Q: What does PW91 give for Fe (space group I4/mmm)?
A: The D(E) averaged from about 0.4 eV below to about 0.4 eV above E_F is 1.256 states/eV per atom and the largest on-site spin moment is 1.541 μ_B.
As measured, Fe (γ (fcc)) has an ordered moment of 0.7 μB (for Fe, precipitates in fcc copper, 1.5-4.6 K, neutron diffraction).

Q: What does DFT (PBE) give for BiO6ScSn2 (space group Imm2, #44) (2 GPa)?
A: The CBM effective mass is 0.65 m_0.

Q: What does DFT (LDA) give for CoMnNi3Pt3 (space group P-4m2, #115)?
A: The average volume per atom is 12 Å³/atom.

Task: estimate the DFT (PBEsol) result for C2SiZr (space group R3m, #160) (+0.8% axial strain in the [0001] direction).
Answer: CBM effective mass 0.49 m_0